Q: What does HSE06 give for a V<sub>O</sub> center in sillimanite (Al<sub>2</sub>O<sub>5</sub>Si) (site 4c at 0.0 0.25 0.52) (remark: further charges may be stable)?
A: The (+2/0) defect level above the top of the valence band is 3.76 eV and the (+2/0) defect level below the bottom of the conduction band is 3.31 eV.

Task: estimate the r2SCAN result for an InSc<sub>2</sub>(11-20) slab [P6<sub>3</sub>/mmc] (InSc2 termination above InSc2).
Answer: vertical relaxation of surface indium (negative towards the centre of the slab) 0.00 angstrom

Q: What does r2SCAN give for a neutral F vacancy in AgPdF6 [P-1] (site 2i at 0.16 0.95 0.36, F-rich)?
A: The formation energy before geometry optimization is 2.36 eV and the net magnetic moment change Δμ is -1 μ_B.

Q: What does r2SCAN+U give for a dipotassium hexafluoromanganate(110) slab [Fm-3m] (2 F termination above K<sub>2</sub>MnF<sub>2</sub>, from the bulk band edges)?
A: The electron affinity is 4.92 eV.

Q: What does r2SCAN give for a CoNi<sub>5</sub>(100) slab [P4/mmm] (2 Ni (out of 3 Ni) termination above CoNi<sub>2</sub>)?
A: The E<sub>vac</sub> − E<sub>F</sub> is 4.42 eV.

Q: What does r2SCAN with HSE06 band edges give for a F<sub>O</sub> center in O<sub>9</sub>Pb<sub>3</sub>Ti<sub>2</sub>Zr [Pmm2] (site 1d at 0.5 0.5 0.11, in the growth that favours it most) (remark: further charges may be stable)?
A: The formation energy in the +1 charge state with the Fermi level at the valence band maximum is -2.00 eV.

Task: estimate the r2SCAN result for an Al<sub>2</sub>AsP(001) slab [I-42d] (a half layer of Al termination above AsP).
Answer: calculated E<sub>g</sub>,surf 1.39 eV

Task: estimate the r2SCAN+rVV10 with HSE06 band edges result for a H<sub>i</sub> center in chalcopyrite cadmium tin diphosphide [I-42d] (in the growth that favours it most) (remark: further charges may be stable).
Answer: formation energy in the +1 charge state with the Fermi level at the valence band maximum 0.63 eV and formation energy in the -1 charge state with the Fermi level at the valence band maximum 2.92 eV